Calculated properties

r²SCAN+U run on orthorhombic vanadium monoxide (VO) in Pmmn, #59 finished: phonon free energy at 50 K = 65 meV/atom, phonon free energy at 100 K = 64 meV/atom, phonon free energy at 200 K = 57 meV/atom, phonon free energy at 298 K = 44 meV/atom, phonon free energy at 600 K = -35 meV/atom, phonon free energy at 1000 K = -196 meV/atom
r²SCAN+U run on monoclinic SrCeI4 in C2/c, #15 finished: phonon free energy at 50 K = 12 meV/atom, phonon free energy at 100 K = 3 meV/atom, phonon free energy at 200 K = -33 meV/atom, phonon free energy at 298 K = -80 meV/atom, phonon free energy at 600 K = -271 meV/atom, phonon free energy at 1000 K = -584 meV/atom
r²SCAN+U run on orthorhombic Ni4Nb2O9 in Pbcn, #60 finished: phonon free energy at 50 K = 67 meV/atom, phonon free energy at 100 K = 66 meV/atom, phonon free energy at 200 K = 58 meV/atom, phonon free energy at 298 K = 43 meV/atom, phonon free energy at 600 K = -39 meV/atom, phonon free energy at 1000 K = -204 meV/atom
r²SCAN+rVV10 run on HgZn2Te3 in Cc finished: phonon free energy at 50 K = 19 meV/atom, phonon free energy at 100 K = 11 meV/atom, phonon free energy at 200 K = -18 meV/atom, phonon free energy at 298 K = -59 meV/atom, phonon free energy at 600 K = -230 meV/atom, phonon free energy at 1000 K = -516 meV/atom
r2SCAN run on monoclinic SrMnOSe in P2_1/m, #11 finished: phonon free energy at 50 K = 37 meV/atom, phonon free energy at 100 K = 33 meV/atom, phonon free energy at 200 K = 14 meV/atom, phonon free energy at 298 K = -15 meV/atom, phonon free energy at 600 K = -145 meV/atom, phonon free energy at 1000 K = -376 meV/atom
r²SCAN+U run on tetragonal CrGeNbO6 in P4_2nm, #102 finished: phonon free energy at 50 K = 77 meV/atom, phonon free energy at 100 K = 76 meV/atom, phonon free energy at 200 K = 70 meV/atom, phonon free energy at 298 K = 58 meV/atom, phonon free energy at 600 K = -14 meV/atom, phonon free energy at 1000 K = -164 meV/atom
r²SCAN+rVV10 run on monoclinic Pb2PdCl6 in P2_1/c, #14 finished: phonon free energy at 50 K = 25 meV/atom, phonon free energy at 100 K = 18 meV/atom, phonon free energy at 200 K = -8 meV/atom, phonon free energy at 298 K = -45 meV/atom, phonon free energy at 600 K = -203 meV/atom, phonon free energy at 1000 K = -471 meV/atom
r²SCAN+U run on A-site-ordered perovskite TmCu3Fe4O12 in Im-3, #204 finished: phonon free energy at 50 K = 67 meV/atom, phonon free energy at 100 K = 65 meV/atom, phonon free energy at 200 K = 57 meV/atom, phonon free energy at 298 K = 41 meV/atom, phonon free energy at 600 K = -43 meV/atom, phonon free energy at 1000 K = -211 meV/atom